Calculated properties

r2SCAN+rVV10 on rescaled r2SCAN geometries run on RuTi in Pm-3m, interstitial F, under 1 bar each of HF and H2, if no compound forms (remark: not checked against measurements) finished: base-10 logarithm of the solid solubility of fluorine at 100 °C in atoms per matrix atom = -49.4, base-10 logarithm of the solid solubility of fluorine at 400 °C in atoms per matrix atom = -29.1, base-10 logarithm of the solid solubility of fluorine at 800 °C in atoms per matrix atom = -19.6
RPBE run on cobalt in P6₃/mmc, hexagonal, fluorine at an interstitial site (Fᵢ), ferromagnetic state, in equilibrium with F₂ at 1 bar, provided no compound precipitates (remark: not checked against measurements) finished: base-10 logarithm of the solid solubility of fluorine at 100 °C in atoms per matrix atom = -26.8, base-10 logarithm of the solid solubility of fluorine at 400 °C in atoms per matrix atom = -16.7, base-10 logarithm of the solid solubility of fluorine at 800 °C in atoms per matrix atom = -12.0
r2SCAN+rVV10 on rescaled r2SCAN geometries run on Ta4N5 in I4/m, interstitial F, under 1 bar of F2, if no compound forms (remark: not checked against measurements) finished: base-10 logarithm of the solid solubility of fluorine at 100 °C in atoms per matrix atom = -3.2, base-10 logarithm of the solid solubility of fluorine at 400 °C in atoms per matrix atom = -3.8, base-10 logarithm of the solid solubility of fluorine at 800 °C in atoms per matrix atom = -4.0
RPBE on rescaled r2SCAN geometries run on rhenium in P6₃/mmc, hexagonal, bound vacancy–fluorine pair, equilibrated vacancies, P_F₂ = 1 bar, provided no compound phase forms (remark: not checked against measurements) finished: base-10 logarithm of the solid solubility of fluorine at 100 °C in atoms per matrix atom = -31.4, base-10 logarithm of the solid solubility of fluorine at 400 °C in atoms per matrix atom = -19.2, base-10 logarithm of the solid solubility of fluorine at 800 °C in atoms per matrix atom = -13.5
PBEsol on rescaled r2SCAN geometries run on tantalum diboride in P6/mmm, hexagonal, fluorine at an interstitial site (Fᵢ), P_F₂ = 1 bar, solid solution only, compounds not considered (remark: not checked against measurements; the real crystal is probably full of vacancies, unlike this ideal one) finished: base-10 logarithm of the solid solubility of fluorine at 100 °C in atoms per matrix atom = -52.5, base-10 logarithm of the solid solubility of fluorine at 400 °C in atoms per matrix atom = -31.1, base-10 logarithm of the solid solubility of fluorine at 800 °C in atoms per matrix atom = -21.2
RPBE on rescaled r2SCAN geometries run on niobium nitride in P6̄m2, hexagonal, fluorine at an interstitial site (Fᵢ), P_F₂ = 1 bar, solid solution only, compounds not considered (remark: not checked against measurements) finished: base-10 logarithm of the solid solubility of fluorine at 100 °C in atoms per matrix atom = -21.4, base-10 logarithm of the solid solubility of fluorine at 400 °C in atoms per matrix atom = -14.1, base-10 logarithm of the solid solubility of fluorine at 800 °C in atoms per matrix atom = -10.8
PBEsol on rescaled r2SCAN geometries run on dimolybdenum carbide in Pbcn, orthorhombic, fluorine at an interstitial site (Fᵢ), P_F₂ = 1 bar, solid solution only, compounds not considered (remark: not checked against measurements) finished: base-10 logarithm of the solid solubility of fluorine at 100 °C in atoms per matrix atom = -16.1, base-10 logarithm of the solid solubility of fluorine at 400 °C in atoms per matrix atom = -10.8, base-10 logarithm of the solid solubility of fluorine at 800 °C in atoms per matrix atom = -8.3
r²SCAN run on ZrSi2 in Cmcm, interstitial F, under 1 bar each of HF and H2, if no compound forms (remark: not checked against measurements) finished: base-10 logarithm of the solid solubility of fluorine at 100 °C in atoms per matrix atom = -29.8, base-10 logarithm of the solid solubility of fluorine at 400 °C in atoms per matrix atom = -18.7, base-10 logarithm of the solid solubility of fluorine at 800 °C in atoms per matrix atom = -13.4